DFT results

Crystal, Case, Functional, Remark, Result
oxygen vacancy (V_O) close to the interface between amorphous HfO₂ and amorphous In₂O₃, "a-HfO₂ side of interface 1, d = 5.4 Å", r²SCAN, one site in one model; one charge is only metastable; a nearby site is lower; a lower state of another sort isn't counted; a lower structure may be missing; the same calculation in HSE06 missed its lab check, transition level above valence band of amorphous In2O3 (+2/+1) 2.97 eV; transition level above valence band of amorphous In2O3 (+2/0) 2.63 eV
alpha-germanium selenide, fluorine-for-selenium substitution, r2SCAN+rVV10, -, "distance from the F atom to its nearest neighbour, Ge (charge +1) 2.01 Å; displacement of the F atom from the lattice site (charge +1) 0.82 Å; distance from the F atom to its nearest neighbour, Ge (charge -1) 1.85 Å; displacement of the F atom from the lattice site (charge -1) 1.11 Å"